Computed values

(-111)-oriented monoclinic HfO2 after surface hydroxylation (2.3 × 10¹⁴ terminal and 2.3 × 10¹⁴ bridging OH groups/cm²), surface Hf atom (bonded to 6 O, and to O of the adsorbate; 1.6 Å below the adsorbate-free surface's top heavy atom) beside intact adsorbed benzaldehyde, coverage 0.76 per nm² / HSE06 ΔSCF on r2SCAN+rVV10 geometries (remark: its lab check passed, but had no case like this; less sure for a transition metal in a compound) / core-level Hf 4f7/2 binding-energy shift (relative to the substrate's own line): 0.35 eV